Computed values

crystal  system  theory  remark  result
AlOF in the amorphous phase  ligand transfer F* + HCl → Cl* + HF, which hands Cl to a top Al atom (originally bonded to 4 F and 2 O), 1.39 nm^2 surface supercell  RPBE//r2SCAN+rVV10  r2SCAN+rVV10 missed its lab check on barriers; a higher saddle may lie on the way; one site of one small amorphous model; the barrier may be largely the molecule's release from another site; the saddle may be that of another motion; the starting site has a lower form  activation energy E<sub>a</sub>, referenced to the adsorbed state 0.86 eV; saddle-point energy relative to the separated reactants 0.99 eV; E<sub>a</sub>,reverse relative to an intermediate 0.62 eV; largest cumulative energy rise from any state to a later one on the reaction and desorption pathway 0.99 eV
H-terminated 4H-SiC(000-1)  reaction NH3(g) + H* → NH2* + H2(g) (exchange with a surface group; the two bonds swap partners) at a surface C atom, periodic surface cell, 0.98 nm²  r2SCAN+rVV10  not checked against measurements  E<sub>a</sub> (relative to the adsorbed state) 4.50 eV; ΔE<sub>TS</sub> with reactants at infinite separation as reference 4.37 eV; activation energy of the reverse reaction starting from the adsorbed products 3.17 eV; max(E<sub>j</sub> − E<sub>i</sub>) over all states i and later states j of the reaction path, including the desorbed state 4.50 eV
H-covered Ge(111)  reaction SiCl4(g) + H* → SiCl3* + HCl(g) (exchange with a surface group; the two bonds swap partners) at a surface Ge atom, periodic surface cell, 1.25 nm²  HSE06-D3(BJ)//r2SCAN+rVV10  not checked against measurements  E<sub>a</sub> (relative to the adsorbed state) 2.24 eV; ΔE<sub>TS</sub> with reactants at infinite separation as reference 1.85 eV; activation energy of the reverse reaction starting from the adsorbed products 2.01 eV; max(E<sub>j</sub> − E<sub>i</sub>) over all states i and later states j of the reaction path, including the desorbed state 2.24 eV
α-cristobalite SiO<sub>2</sub>(101) with 4.9 single Si-OH groups per nm²  reaction O-AlMe(OiPr)* + NH3 → O-Al(NH2)(OiPr)* + CH4 (co-reactant's ligand exchange; following O-H* + AlMe2(OiPr) → O-AlMe(OiPr)* + CH4; the grafted Al is bonded to one O and one OH of the surface), periodic surface cell, 1.63 nm²  ωB97M-V//r2SCAN+rVV10  r2SCAN+rVV10 missed its lab check on barriers  E<sub>a</sub> (relative to the adsorbed state) 1.76 eV; ΔE<sub>TS</sub> with reactants at infinite separation as reference 0.96 eV; activation energy of the reverse reaction starting from the adsorbed products 1.78 eV
Cl-terminated Si(001)-(2×1)  reaction P(SiH3)3(g) + Cl* → P(SiH3)2* + SiH3Cl(g) (exchange with a surface group; the two bonds swap partners) at a surface Ge atom next to Ge, periodic surface cell, 2.36 nm²  ωB97M-V//r2SCAN+rVV10  not checked against measurements  E<sub>a</sub> (relative to the adsorbed state) 0.84 eV; ΔE<sub>TS</sub> with reactants at infinite separation as reference 0.45 eV; activation energy of the reverse reaction starting from the adsorbed products 0.77 eV
bare wurtzite ZnO(10-10)  ligand transfer O* + CCl4 → O-CCl3* + Cl*, which hands Cl to a top Zn atom (originally bonded to 3 O), 1.34 nm² cell  HSE06-D3(BJ)//r2SCAN+rVV10  not checked against measurements  activation energy E<sub>a</sub>, referenced to the adsorbed state 1.11 eV; saddle-point energy relative to the separated reactants 0.32 eV; E<sub>a</sub>,overall (largest rise from any state to a later one) 1.11 eV
fluorinated (-111) surface of monoclinic HfO<sub>2</sub> with 18.3 F atoms per nm²  etch step *HfF5 + HCl(g) → *HfF5-Cl + H (on 1 F) (HCl splitting its H-Cl bond), 1.31 nm^2 surface supercell  RPBE//r2SCAN+rVV10  not checked against measurements; the surface is metastable, as it has a lower form  activation energy E<sub>a</sub>, referenced to the adsorbed state 0.86 eV; saddle-point energy relative to the separated reactants 1.13 eV; E<sub>a</sub>,overall (largest rise from any state to a later one) 1.13 eV
clean Si(001)-(2×1) with one As atom in the nearest equivalent top-layer site not bonded to the reaction site  reaction SiH4(g) → SiH3* + H* (dissociative adsorption) at the two atoms of one dimer (bare Si and bare Si), periodic surface cell, 2.36 nm²  RPBE//r2SCAN+rVV10  r2SCAN+rVV10 missed its lab check on barriers  E<sub>a</sub> (relative to the adsorbed state) 0.16 eV; ΔE<sub>TS</sub> with reactants at infinite separation as reference 0.32 eV; reverse activation energy 2.07 eV; E<sub>a</sub>,overall (largest energy increase from any state to a later one) 0.32 eV
glassy InGaZnO<sub>4</sub>  reaction Ga-O + H2 → Ga-H + H-O of one molecule with one Ga-O bond, one site chosen for a low-lying TS, bond length 1.89 Å, attacked Ga neighbors: 5 O, leaving O neighbors: 2 Ga + 1 Zn, angles to the bond: 96°, 149°  PBE0-D3(BJ) on r2SCAN+rVV10 geometries  barely checked against measurements; a learned potential made the glass; other bonds change too; probably about 0.2 eV too low, to judge by coupled cluster on molecules; the search is unsure in glasses with a metal; reducing the cations instead may be far more favourable; includes the molecule's move from another atom, where it may react more easily; the attacked bond doesn't fully break  E<sub>act</sub> with respect to the molecule's most favorable state next to the bond 0.13 eV
otherwise clean 2×1-reconstructed Si(001) with the first atom's dimer partner replaced by one Sb atom  reaction H* + H* → H2(g) (recombinative desorption) at neighbouring atoms of two dimers in one row (Si-H and Si-H), periodic surface cell, 2.36 nm²  r2SCAN+rVV10  this method missed its lab check on barriers; a bare dimer is flat rather than buckled in some state  E<sub>act</sub> 2.28 eV; activation energy of the reverse reaction starting from the adsorbed products 0.10 eV
bare InP(110)  reaction Ga(CH3)3(g) → Ga(CH3)2* + CH3* (dissociative adsorption; Ga(CH3)2 goes to the P atom and CH3 to the In atom) at two bonded surface atoms (bare In and bare P), slab area 1.47 nm² per cell  HSE06-D3(BJ)//r2SCAN+rVV10  r2SCAN+rVV10 missed its lab check on barriers  forward barrier from the adsorbed state 0.38 eV; saddle-point energy relative to the reactant asymptote -0.97 eV; reverse activation energy 0.48 eV
(0001)-oriented β-Si<sub>3</sub>N<sub>4</sub> capped with F and NH at respective areal densities of 6.0 and 6.0 per nm²  etch step (*N)2(*NH)SiF + CH3F(g) → (*N)2SiF2 + *NH(CH3) (CH3F breaking the Si-N back bond (to *NH)), supercell cross-section 1.50 nm²  rev-vdW-DF2//r2SCAN+rVV10  r2SCAN+rVV10 missed its lab check on barriers; a lower path may exist  forward barrier from the adsorbed state 3.53 eV; saddle-point energy relative to the separated-reactant asymptote 3.19 eV; reverse energy barrier ΔE‡ relative to an intermediate 2.05 eV; overall activation barrier ΔE‡ (largest uphill difference between any state and a subsequent one) 3.53 eV